DFT results

Within LDA, KSrRhF6 in P312 (+0.5% biaxial strain in the (11-20) plane) is found to have a cell volume per atom of 16 A^3/atom.
Within PBEsol, AgAl2AsSe2 in I-4m2 (remark: doubtful) is found to have an average ε∞ of 8.087 and a zero-frequency electronic refractive index (directional average) of 2.844.
AlB2N3 in Imm2, orthorhombic was studied in TM, where its calculated bandgap energy equals 3.0 eV.
V3Mo3Au2 in R32, rhombohedral was studied in PET-OMat-S (machine-learned potential), where its elastic stiffness constant C44 equals 87.75 GPa, its VRH Poisson's ratio equals 0.363, its longitudinal sound speed in the polycrystalline material equals 5.126 km s⁻¹, its aggregate shear-wave velocity VS equals 2.376 km s⁻¹ and its ΘD (elastic) equals 321.3 K.
Within PBEsol, LiGaSeS in I2_12_12_1, orthorhombic (+1.5% biaxial strain in the (001) plane, other dimensions held) is found to have an ε(0) of 8.
Within HSE06, Ti2TaMo3 in P2/m, monoclinic is found to have a calculated bandgap energy of 0.0 eV.
Within r2SCAN, chalcopyrite CuGaS2 (+1.5% biaxial strain in the (001) plane, other dimensions held) is found to have a strain energy of 4.709 meV atom⁻¹ and an average in-plane stress (tensile positive) of 2.601 GPa.
SrZn2SnGe in I4mm was studied in PET-OMAD-S (machine-learned potential), where its ΔHf equals -0.4 eV/atom.
Within PET-OMAD-S (machine-learned potential), AgCd2GaSe4 in I-42m, tetragonal is found to have a minimum optical phonon frequency ω_min at the Γ point (imaginary modes negative) of 38.12 1/cm, an isotropic average of the lattice thermal conductivity tensor at 300 K of 2.687 W/(m·K), an in-plane (⊥ c) lattice thermal conductivity at 300 K of 2.702 W/(m·K), a c-axis component of the lattice thermal conductivity tensor at 300 K of 2.656 W/(m·K) and an average lattice thermal conductivity of the isotopically pure crystal at 300 K of 2.707 W/(m·K).
Within r²SCAN+D3(BJ), CuScCl4 in I-4, tetragonal is found to have a cell volume per atom of 25 A^3/atom.
InB3N4 in P-43m was studied in LDA, where its cell volume per atom equals 8 A^3/atom.
RhCo2Sn in P4/mmm, tetragonal was studied in PBEsol, where its elastic stiffness constant C12 equals 195.5 GPa, its elastic stiffness constant C13 equals 155.2 GPa, its elastic stiffness constant C33 equals 220.5 GPa, its elastic stiffness constant C44 equals 99.70 GPa, its largest atomic spin magnetic moment equals 1.359 μB and its VRH Poisson's ratio equals 0.344.